compound & space group & case & theory & remark & result \\
\hline
CsHgBrCl$_2$ & P4/mmm & - & DFT-r2SCAN & - & average volume per atom 31.9 Å³/atom \\
Ta$_3$Pd & Pm-3n & - & DFT-r2SCAN & - & density 15.65 g/cm3; E$_{coh}$ 7.16 eV/atom; Fermi-level density of states 0.86 per eV per atom \\
Mg$_3$Cd$_8$SnTe$_{12}$ & P1 & - & HSEsol & - & calculated electronic band gap 1.01 eV \\
LiTiVO4 & P43 & - & r2SCAN+U & - & B$_0$ 130 GPa \\
K$_2$Cu$_4$S$_3$ & C2/m & - & DFT-r2SCAN & - & formation energy -0.66 eV/atom \\
NdIO$_5$ & C2/c & hafnium incorporated on the neodymium sublattice & the study of a defect (r2SCAN, against HSE06's band edges) & - & mid-gap defect formation energy in the most favourable chemical-potential limit 1.10 eV; E$_{form}$ (lowest-energy defect site, midgap E$_F$, growth conditions favouring the defect) 1.10 eV \\
Ba$_2$Rh$_3$ & P-3m1 & - & DFT-r2SCAN & - & largest atomic magnetic moment 0.41 Bohr magnetons; volume magnetization μ$_{0M}$ 0.13 T; absolute spin polarisation at the Fermi level 60 %; energy gain of the FM state over the most stable alternative spin configuration 7 meV per magnetic atom \\
TiTa$_2$W$_2$Cu$_2$ & I4/mmm & - & DFT-r2SCAN & - & formation energy 0.21 eV/atom \\
(20-25) calcium titanate surface & R-3 & - & DFT-r2SCAN & - & surface energy γ 1.08 J m-2 \\
Y$_3$AlO$_6$ & Cmc2$_1$ & - & DFT-HSE06 & - & calculated E$_g$^dir 6.24 eV; calculated E$_g$ (with SOC) 6.10 eV \\
Mg$_2$Cu & Fddd & - & DFT-r2SCAN & - & B$_0$ 62 GPa \\
Ag$_3$SbTe$_3$ & R-3 & - & r2SCAN+rVV10 & - & average volume per atom 27.1 Å³/atom \\
ScSbO$_4$ & Cmmm & - & DFT-r2SCAN & - & density 5.38 g/cm3; decomposition energy ΔE$_d$ (compound minus competing phases) -83 meV per atom; E$_{coh}$ 5.54 eV/atom \\
Sb8Te3 & R-3m & (0001) surface & vdW-DF3-opt2 & - & surface energy γ 0.25 J m-2 \\
Cs$_{15}$NaTa$_8$I$_{48}$ & Cm & - & r2SCAN+rVV10 & - & density 5.26 g/cm3; decomposition energy ΔE$_d$ (compound minus competing phases) 10 meV per atom; E$_{coh}$ 3.18 eV/atom \\
(211) pyrochlore neodymium zirconate surface & - & - & band alignment in G0W0 (on r2SCAN's bands) & a learned potential puts a cut that couldn't be used 0.43 J/m² lower; 4f levels left out & IP (G0W0) 7.01 eV; G0W0 electron affinity of the most stable surface 1.43 eV \\